Simulation summary

- AgBiCoF6 (P-31c): r²SCAN+U shear modulus 11.8 GPa, Young's modulus 32.6 GPa, Poisson ratio 0.38, density 5.89 g/cm³, hydrostatic bulk modulus 33.0 GPa, universal anisotropy index 1.7
- NbFe4Ir (F-43m): r2SCAN shear modulus 93.4 GPa, Young's modulus 243 GPa, Poisson ratio 0.30, density 10.8 g/cm³, hydrostatic bulk modulus 202 GPa, universal anisotropy index 0.25
- Sr2CoInO5 (Cmc2_1): r²SCAN+U shear modulus 53.3 GPa, Young's modulus 133 GPa, Poisson ratio 0.25, density 5.83 g/cm³, hydrostatic bulk modulus 87.4 GPa, universal anisotropy index 0.48
- Sr2Ca2Mn3TiO12 (Pm): r²SCAN+U shear modulus 108 GPa, Young's modulus 273 GPa, Poisson ratio 0.26, density 5.03 g/cm³, hydrostatic bulk modulus 188 GPa, universal anisotropy index 0.06
- ordered CuIn0.5Al0.5Se0.5S1.5 (P1): r2SCAN shear modulus 30.3 GPa, Young's modulus 80.4 GPa, Poisson ratio 0.32, density 4.49 g/cm³, hydrostatic bulk modulus 76.3 GPa, universal anisotropy index 0.85
- HfNiAl (P-62m): r2SCAN shear modulus 84.3 GPa, Young's modulus 215 GPa, Poisson ratio 0.27, density 9.48 g/cm³, hydrostatic bulk modulus 158 GPa, universal anisotropy index 1.1
- Mg(NH3)2Cl2 (Imma): r²SCAN+rVV10 shear modulus 12.1 GPa, Young's modulus 31.1 GPa, Poisson ratio 0.29, density 1.77 g/cm³, hydrostatic bulk modulus 24.5 GPa, universal anisotropy index 0.79
- Zr2CoCuZn (P2_1/m): r2SCAN shear modulus 39.6 GPa, Young's modulus 107 GPa, Poisson ratio 0.35, density 7.57 g/cm³, hydrostatic bulk modulus 115 GPa, universal anisotropy index 2.2
- Heusler DyPd2Sn: r2SCAN shear modulus 23.8 GPa, Young's modulus 66.9 GPa, Poisson ratio 0.41, density 10.7 g/cm³, hydrostatic bulk modulus 121 GPa, universal anisotropy index 0.01
- ordered Mg0.5Zn0.5Te0.5Se0.5 (R3m): r²SCAN+rVV10 shear modulus 19.9 GPa, Young's modulus 52.7 GPa, Poisson ratio 0.33, density 4.51 g/cm³, hydrostatic bulk modulus 50.6 GPa, universal anisotropy index 0.99
- Sr7Al4Si9 (Fmm2): r2SCAN shear modulus 35.4 GPa, Young's modulus 86.1 GPa, Poisson ratio 0.22, density 3.21 g/cm³, hydrostatic bulk modulus 50.3 GPa, universal anisotropy index 0.08
- V4W4Mo3 (C2/m): r2SCAN shear modulus 99.4 GPa, Young's modulus 265 GPa, Poisson ratio 0.33, density 12.5 g/cm³, hydrostatic bulk modulus 263 GPa, universal anisotropy index 0.35